| Compound | Symmetry | Theory | Reflectance (450 nm) [%] | Reflectance (550 nm) [%] | Reflectance (633 nm) [%] | Reflectance (650 nm) [%] |
|---|---|---|---|---|---|---|
| InSn2S4 | Cmmm | r2SCAN meta-GGA | 38 | 36 | 34 | 33 |
| MgPt2Zn2 | C2/m | r2SCAN meta-GGA | 48 | 54 | 63 | 65 |
| La2RuAuIn | P21/m | r2SCAN meta-GGA | 54 | 55 | 56 | 57 |
| Mg4AgIn3 | P4/mmm | r2SCAN meta-GGA | 78 | 86 | 88 | 88 |
| Nb2Pt9Al | P4/mmm | r2SCAN meta-GGA | 62 | 58 | 57 | 57 |
| BaMg2Au2Ga2 | R-3m | r2SCAN meta-GGA | 43 | 48 | 55 | 55 |
| ZnInGa2 | P4/mmm | r2SCAN meta-GGA | 92 | 92 | 91 | 91 |
| Ca2RhPt3Al4 | P-4m2 | r2SCAN meta-GGA | 57 | 60 | 66 | 66 |
| YPt7P2 | I4/mmm | r2SCAN meta-GGA | 53 | 53 | 53 | 53 |
| molybdenum tetraphosphide | C2/c | r2SCAN meta-GGA | 42 | 43 | 46 | 46 |
| Mg4Rh5Sn | P4/mmm | r2SCAN meta-GGA | 48 | 58 | 59 | 58 |
| Ca3Rh2Zn4 | C2/m | r2SCAN meta-GGA | 56 | 58 | 59 | 59 |
| Ca2Rh4PtSb3 | P-4m2 | r2SCAN meta-GGA | 49 | 51 | 56 | 58 |
| Ag4AuGa4 | I4/mmm | r2SCAN meta-GGA | 78 | 78 | 79 | 80 |
| ScPdAgZn | F-43m | r2SCAN meta-GGA | 34 | 33 | 67 | 73 |
| NdZnIn | P63/mmc | r2SCAN meta-GGA | 41 | 44 | 43 | 44 |
| LaCuZn | P-6m2 | r2SCAN meta-GGA | 47 | 66 | 72 | 74 |
| BaMgZn2Al2 | P-3m1 | r2SCAN meta-GGA | 66 | 66 | 61 | 60 |
| TiTaPdCu | P4mm | r2SCAN meta-GGA | 53 | 57 | 57 | 57 |
| DyZnTl | P63/mmc | r2SCAN meta-GGA | 49 | 46 | 54 | 55 |
| Sc3TiCu2 | P4mm | r2SCAN meta-GGA | 42 | 49 | 56 | 57 |
| Sr3Mg2As4 | C2/m | r²SCAN+rVV10 | 35 | 31 | 29 | 29 |
| ScAg3Zn4 | P4/mmm | r2SCAN meta-GGA | 52 | 51 | 55 | 56 |
| Cu2ZrTe3 | C2/m | r²SCAN+rVV10 | 39 | 40 | 40 | 40 |
| Zr6Ir5Pd | P2/m | r2SCAN meta-GGA | 39 | 45 | 59 | 60 |
| CaLaAg3 | Cmcm | r2SCAN meta-GGA | 56 | 63 | 68 | 69 |
| Hf2Rh2Al | Immm | r2SCAN meta-GGA | 42 | 45 | 57 | 58 |
| Sc4NbN5 | Immm | r2SCAN meta-GGA | 15 | 22 | 41 | 44 |
| Ag2TeSe | Cm | r²SCAN+rVV10 | 34 | 31 | 30 | 30 |
| BaSrCa2Ni | P4/mmm | r2SCAN meta-GGA | 55 | 48 | 52 | 54 |
| Sr6Au5As | Immm | r2SCAN meta-GGA | 32 | 43 | 49 | 51 |
| ScCoB4 | Pbam | r2SCAN meta-GGA | 43 | 42 | 45 | 45 |